Q: What does PBE0-D3(BJ) on r2SCAN+rVV10 geometries give for the reaction B-N + HBr → B-Br + H-N of one molecule with one B-N bond in a-BN (sp²) (single typical site: bond length 1.48 Å, B under attack with 3 N neighbors, departing N with 3 B neighbors and angles to the bond of 105° and 108°) (remark: barely checked against measurements; the glass is a bond-switching model; probably about 0.2 eV too low, to judge by coupled cluster on molecules; the highest of 3 saddles)?
A: The E_TS (vs. free gas + empty glass) is 2.34 eV and the reaction barrier measured from the molecule's most stable state beside the bond is 2.39 eV.

Q: What does DD-r2SCAN give for Pt on Mg's site in MgO in Fm-3m (net spin 0 μB at charge +2 and 1 μB at charge +1) (remark: the carrier changes its orbital on the way; from an extrapolated curve; such barriers missed their lab check, and real ones can be far lower)?
A: The classical electron capture barrier at charge +2 from the configuration coordinate diagram is 1.53 eV.

Q: What does RPBE//rev-vdW-DF2 give for SiH3Cl(ads) → SiH3(ads) + Cl(ads) on Si-terminated CoSi2(111), PF3-precovered at 1.8 nm⁻² (surface cell area 1.12 nm²)?
A: The transition-state energy relative to the separately adsorbed products is 1.33 eV, the transition-state level on the energy profile, with the gas-phase reactant as zero is 1.10 eV and the change in transition-state energy from the clean surface, with both energies relative to the gas is -0.04 eV.

Q: What does r2SCAN+rVV10 give for a wurtzite Al0.67Sc0.33N(0001) film sandwiched between two Mo(110) electrodes under short-circuit boundary conditions (8 cation planes thick, ordered alloy with zigzag chains of the rarer cation, bcc Mo strained to fit the film, abrupt single-domain model, with 1/3 N removed and 1/3 O added for each outermost cation at its top interface, polarized toward the top interface, planes counted from the interface that the polarization points away from) (remark: not checked against measurements)?
A: The DOS(E_F) of cation plane 7 is 0.0074 per eV per cation and the DOS(E_F) of cation plane 8 is 0.069 per eV per cation.